Crystal & Symmetry & Case & Theory & Result \\
\hline
SnSi3Ge4 & R3m & - & DFT (PBE) & electronic DOS in a window of about ±0.2 eV centered on the Fermi energy 0.054 states/eV per atom \\
CuAl2-type Zr$_{2}$Ni & - & +3% biaxial strain in the (100) plane & DFT (PBEsol) & electronic DOS in a window of about ±0.2 eV centered on the Fermi energy 1.037 states/eV per atom; strain-induced change in total energy 11.39 meV/atom; average in-plane stress (tensile positive) 3.212 GPa \\